Calculated properties

| formula | space group | system | method | remark | result |
|---|---|---|---|---|---|
| Y3InO6 | Ia-3 | - | r2SCAN | - | mean surface energy of the equilibrium morphology 1.009 J/m2; surface area fraction of the dominant form on the equilibrium crystal shape 100 %; ECS flatness 1; Wulff shape elongation 1; sphericity of the Wulff shape 0.85; formation energy of a 5 nm nanoparticle -3.207 eV per atom |
| Ca2Ni3O8 | C2/m | face: (1 0 0) | r²SCAN+U | - | mean surface energy of the equilibrium morphology 1.23 J/m2; surface area fraction of the dominant form on the equilibrium crystal shape 37 %; ECS flatness 1.19; Wulff shape elongation 1.135; sphericity of the Wulff shape 0.92; formation energy of a 5 nm nanoparticle -1.480 eV per atom |
| Heusler Co2ZrSn | Fm-3m | - | r2SCAN | - | mean surface energy of the equilibrium morphology 2.033 J/m2; surface area fraction of the dominant form on the equilibrium crystal shape 57 %; ECS flatness 1; Wulff shape elongation 1; sphericity of the Wulff shape 0.96; formation energy of a 5 nm nanoparticle -0.152 eV per atom |
| ZnGeTeO6 | P4_2nm | - | r2SCAN | - | mean surface energy of the equilibrium morphology 1.21 J/m2; ECS flatness 1 |
| HfTaC | P3m1 | - | r2SCAN | - | mean surface energy of the equilibrium morphology 2.25 J/m2; surface area fraction of the dominant form on the equilibrium crystal shape 69 %; ECS flatness 1.055; Wulff shape elongation 1; sphericity of the Wulff shape 0.88; formation energy of a 5 nm nanoparticle -0.390 eV per atom |
| Bi2MgO6 | P42/mnm | - | r²SCAN+rVV10 | - | mean surface energy of the equilibrium morphology 1.22 J/m2; ECS flatness 1; formation energy of a 5 nm nanoparticle -1.330 eV per atom |
| MnO2 | I4/m | - | r²SCAN+U | - | mean surface energy of the equilibrium morphology 1.16 J/m2; surface area fraction of the dominant form on the equilibrium crystal shape 38 %; ECS flatness 1; Wulff shape elongation 1.63; sphericity of the Wulff shape 0.90; formation energy of a 5 nm nanoparticle -1.720 eV per atom |
| ZrPd6Zn | P4/mmm | - | r2SCAN | - | mean surface energy of the equilibrium morphology 1.66 J/m2; surface area fraction of the dominant form on the equilibrium crystal shape 40 %; ECS flatness 1.139; Wulff shape elongation 1; formation energy of a 5 nm nanoparticle -0.416 eV per atom |
| Nb2BeGe | Amm2 | - | r2SCAN | - | mean surface energy of the equilibrium morphology 2.42 J/m2; surface area fraction of the dominant form on the equilibrium crystal shape 52.5 %; ECS flatness 1.01; Wulff shape elongation 1.08; sphericity of the Wulff shape 0.93; formation energy of a 5 nm nanoparticle -0.199 eV per atom |
| MoOsBe | Pnma | - | r2SCAN | - | mean surface energy of the equilibrium morphology 3.15 J/m2; surface area fraction of the dominant form on the equilibrium crystal shape 19 %; ECS flatness 1; Wulff shape elongation 1.06; sphericity of the Wulff shape 0.96; formation energy of a 5 nm nanoparticle 0.152 eV per atom |
| olivine Mg2SiO4 | - | - | r2SCAN | - | mean surface energy of the equilibrium morphology 1.41 J/m2; surface area fraction of the dominant form on the equilibrium crystal shape 29 %; ECS flatness 1.24; Wulff shape elongation 1; formation energy of a 5 nm nanoparticle -2.959 eV per atom |
| TiV3 | Cmmm | - | r2SCAN | - | mean surface energy of the equilibrium morphology 2.161 J/m2; ECS flatness 1.05; Wulff shape elongation 1.05; formation energy of a 5 nm nanoparticle 0.311 eV per atom |
| Ga4SnO7 | Pmn2_1 | - | r2SCAN | with most of the surface rearranged | mean surface energy of the equilibrium morphology 0.86 J/m2 |
| CaRhSi3 | I4mm | - | PBEsol | - | mean surface energy of the equilibrium morphology 1.26 J/m2; surface area fraction of the dominant form on the equilibrium crystal shape 33.1 %; ECS flatness 1; Wulff shape elongation 1.16; sphericity of the Wulff shape 0.96; formation energy of a 5 nm nanoparticle -0.520 eV per atom |
| AgMgF3 | Pnma | - | r2SCAN | - | mean surface energy of the equilibrium morphology 0.69 J/m2; surface area fraction of the dominant form on the equilibrium crystal shape 37 %; ECS flatness 1.02; Wulff shape elongation 1.003; sphericity of the Wulff shape 0.92; formation energy of a 5 nm nanoparticle -2.710 eV per atom |
| TaMo2B2 | Cmmm | - | r2SCAN | - | mean surface energy of the equilibrium morphology 3.17 J/m2; surface area fraction of the dominant form on the equilibrium crystal shape 37 %; ECS flatness 1.02; Wulff shape elongation 1.04; sphericity of the Wulff shape 0.95; formation energy of a 5 nm nanoparticle -0.281 eV per atom |